Q: What does AM05 give for TiAl2 (Cmmm)?
A: The density of states N(E) averaged over approximately E_F ± 0.2 eV is 0.435 states/eV per atom.

Q: What does GGA-PBEsol give for monoclinic TaW6 (C2/m, monoclinic)?
A: The density of states N(E) averaged over approximately E_F ± 0.2 eV is 0.393 states/eV per atom, the arithmetic mean of the Voigt and Reuss shear moduli is 146.8 GPa, the Young's modulus E in the Hill approximation is 380.0 GPa, the Hill-averaged Poisson ratio is 0.294, the longitudinal wave speed c_L in a polycrystal is 5.126 km/s and the polycrystalline transverse sound velocity is 2.770 km/s.

Task: estimate the PW91 result for a (010) slab of orthorhombic CoFe (Cmme, orthorhombic) (7.9 Å thin film).
Answer: density of states N(E) averaged over approximately E_F ± 0.2 eV 1.102 states/eV per atom, spin polarization ratio near the Fermi energy -63.48 % and largest on-site spin moment 2.691 μ_B

Q: What does r²SCAN give for the (10-10) surface of MgYGa (P-62m) (6.2 Å film)?
A: The density of states N(E) averaged over approximately E_F ± 0.2 eV is 0.998 states/eV per atom.

Task: estimate the GGA-PBEsol result for Ag (C2/m).
Answer: density of states N(E) averaged over approximately E_F ± 0.2 eV 0.274 states/eV per atom and mean Fermi velocity ⟨v_F⟩ 13.84 10⁵ m/s

Q: What does GGA-PBEsol give for a (110) slab of orthorhombic FeNiB (Fmmm, orthorhombic) (5.3 Å thin film)?
A: The density of states N(E) averaged over approximately E_F ± 0.2 eV is 0.766 states/eV per atom, the spin polarization ratio near the Fermi energy is -35.37 % and the largest on-site spin moment is 2.714 μ_B.

Q: What does GGA-PBE give for a (11-20) slab of rhombohedral MoSiC2 (R3m, rhombohedral) (9.3 Å thin film)?
A: The density of states N(E) averaged over approximately E_F ± 0.2 eV is 0.470 states/eV per atom.

Task: estimate the r²SCAN result for the (100) surface of epsilon-Ag3Sn (Pmmn) (7.2 Å film) (remark: doubtful).
Answer: density of states N(E) averaged over approximately E_F ± 0.2 eV 0.285 states/eV per atom

Task: estimate the GGA-PBE result for a (100) slab of tetragonal WMoN (I-4m2, tetragonal) (8.5 Å thin film).
Answer: density of states N(E) averaged over approximately E_F ± 0.2 eV 0.537 states/eV per atom

Task: estimate the RPBE result for the (110) surface of Zr2CN (P4/mmm) (11.6 Å film).
Answer: density of states N(E) averaged over approximately E_F ± 0.2 eV 0.244 states/eV per atom

Task: estimate the GGA-PBE result for L12 PtFe3 (Pm-3m).
Answer: density of states N(E) averaged over approximately E_F ± 0.2 eV 1.122 states/eV per atom, mean Fermi velocity ⟨v_F⟩ 3.091 10⁵ m/s, spin polarization ratio near the Fermi energy -60.82 % and largest on-site spin moment 2.719 μ_B
In the lab, it shows an ordered moment of 2.7 μB (Cu3Au type, for Fe, 4.2 K, atomically ordered).

Q: What does GGA-PBE give for a (10-10) slab of hexagonal BaTaS3 (P63/mmc, hexagonal) (17.6 Å thin film)?
A: The density of states N(E) averaged over approximately E_F ± 0.2 eV is 0.297 states/eV per atom.

Task: estimate the RPBE result for a (11-20) thin film of ordered InP0.5As0.5 (thickness ≈ 10 Å, indexed as {110} in the underlying cubic cell).
Answer: density of states N(E) averaged over approximately E_F ± 0.2 eV 0.542 states/eV per atom

Q: What does rev-vdW-DF2 give for monoclinic ordered PtS0.5Se1.5 (Pm, monoclinic)?
A: The density of states N(E) averaged over approximately E_F ± 0.2 eV is 0.194 states/eV per atom.

Q: What does GGA-PBE give for a (11-20) slab of rhombohedral WRu (R-3m, rhombohedral) (6.9 Å thin film) (remark: doubtful)?
A: The density of states N(E) averaged over approximately E_F ± 0.2 eV is 1.001 states/eV per atom.

Task: estimate the r²SCAN result for the (010) surface of Nb3TiO8 (Cmmm) (6.9 Å film).
Answer: density of states N(E) averaged over approximately E_F ± 0.2 eV 0.655 states/eV per atom

Q: What does AM05 give for a (111) slab of L12-ordered Au3Ag (9.4 Å thin film) (remark: doubtful)?
A: The density of states N(E) averaged over approximately E_F ± 0.2 eV is 0.231 states/eV per atom.

Task: estimate the r²SCAN result for trigonal CrMn3Te4 (P-3m1, trigonal) (remark: not the ground state).
Answer: density of states N(E) averaged over approximately E_F ± 0.2 eV 0.350 states/eV per atom, spin polarization ratio near the Fermi energy 13.95 % and largest on-site spin moment 3.904 μ_B

Q: What does r2SCAN+D3(BJ) give for rhombohedral YCl (R-3m, rhombohedral)?
A: The density of states N(E) averaged over approximately E_F ± 0.2 eV is 1.811 states/eV per atom and the mean Fermi velocity ⟨v_F⟩ is 0.958 10⁵ m/s.

Q: What does AM05 give for GeAlAsSe (P4/mmm)?
A: The density of states N(E) averaged over approximately E_F ± 0.2 eV is 0.248 states/eV per atom.

Task: estimate the GGA-PBEsol result for the (010) surface of orthorhombic NiGe (Pnma) (5.2 Å film).
Answer: density of states N(E) averaged over approximately E_F ± 0.2 eV 0.494 states/eV per atom

Task: estimate the optB88-vdW result for orthorhombic PdNiInSb (Pmn21, orthorhombic).
Answer: density of states N(E) averaged over approximately E_F ± 0.2 eV 0.361 states/eV per atom

Q: What does GGA-PBEsol give for a (11-20) slab of hexagonal NiFe (P-6m2, hexagonal) (7.4 Å thin film) (remark: doubtful)?
A: The density of states N(E) averaged over approximately E_F ± 0.2 eV is 1.065 states/eV per atom and the spin polarization ratio near the Fermi energy is -68.46 %.

Q: What does DFT-LDA give for a (100) slab of orthorhombic V3B4 (Immm, orthorhombic) (4.4 Å thin film)?
A: The density of states N(E) averaged over approximately E_F ± 0.2 eV is 0.576 states/eV per atom.